Computed values

- melt-quenched amorphous InGaZnO4 (quench rate 270 K/ps), O atom (of a hydroxyl; neighbours Zn at 1.98 Å (which has 4 O), Zn at 2.03 Å (4 O), In at 2.31 Å (4 O); H at 1.000 Å; 1.0 Å from the defect) at interstitial H (charge -1; as a hydroxyl; nearest metals Zn at 2.5 Å, Ga at 2.6 Å, Zn at 2.6 Å, Ga at 2.8 Å and In at 2.8 Å): r²SCAN ΔSCF (remark: a learned potential made the glass; it may ionize in a larger cell; metals trap two of the electrons, and in HSE06 such forms are almost never as stable as charge +1; without the cell's charged background, about 0.2 eV higher per unit of positive charge) core-level O 1s binding-energy shift (relative to its element's mean in the defect-free film) 0.79 eV
- reaction NCl2Br(g) + e⁻ → NCl2⁻(g, weakly bound fragment complex) + Br(g): B2GP-PLYP-D3(BJ)//ωB97X-D3(BJ) (remark: not checked against measurements) thermochemical threshold energy at 0 K -1.15 eV
- elementary step cyclo[C(CCH3)CCCHCH]* → cyclo[C(CCH2)CCCHCH]* + H* on the Ni/Si-terminated NiSi(111) surface: optB88-vdW//rev-vdW-DF2 (remark: not checked against measurements) reaction energy (each species adsorbed separately) 0.01 eV
- a-InGaZnO (In:Ga:Zn = 1:2:1), O atom (bonded to 1 In, 1 Ga and 1 Zn; to 2 In, 1 Ga and 1 Zn without the defect; 3.67 Å from the defect) at interstitial H (charge -1; as a hydroxyl; nearest metals In at 2.6 Å, Ga at 2.6 Å, In at 2.6 Å, Ga at 2.9 Å and Ga at 3.3 Å): LAK on r²SCAN geometries (remark: such values missed their lab check; a learned potential made the glass; metals trap two of the electrons, and in HSE06 such forms are almost never as stable as charge +1; includes a lasting rearrangement of the glass; the sign means little, as η is near 1) quadrupole coupling C_Q of ¹⁷O -3.68 MHz
- RuO4 on clean monoclinic ZrO2(-111), not dissociated, surface concentration 0.75E14 cm-2: RPA@PBEsol//r²SCAN+rVV10 (remark: not checked against measurements) adsorption energy (negative if bound) -1.02 eV
- free-standing HfO2 slab (parent phase: polar orthorhombic Pca21, orientation: (011), cation layers: 8), polar axis: c, adsorbed HF: 3 per face, cell area: 37 Å²: LDA on r²SCAN+rVV10 geometries (remark: not checked against measurements; includes the effect of the field from its faces' net charge; rough, as the bare film leaves this phase) energy change from the bare film (per HF taken up, negative if favorable) -1.953 eV
- Co at the Σ5 (310)[001] symmetric tilt grain boundary in fcc Rh, one solute atom per 0.91 nm²: RPBE (remark: only its sign in r2SCAN was checked against measurements) Rice-Wang change in the work of separation per solute atom (negative if embrittling) (solute left where the cleavage finds it) 0.18 eV
- a-InGaZnO (In:Ga:Zn = 1:3:2), Ga atom (neighbours O at 1.81, 1.83 and 1.84 Å; nearest metal Ga at 2.77 Å; 1.84 Å from the defect) with the most spin in its sphere at an O vacancy (charge +1; the missing O was bonded to 1 In and 2 Ga; nearest metals Ga at 1.8 Å, Ga at 1.8 Å, In at 2.5 Å, Ga at 3.0 Å and Zn at 3.2 Å): HSE06 on r²SCAN geometries (remark: a learned potential made the glass; this form is never the stable one in HSE06) net s spin on the atom (in its PAW sphere) 0.053 electrons, net p spin on the atom (in its PAW sphere) 0.095 electrons, net d spin on the atom (in its PAW sphere) 0.018 electrons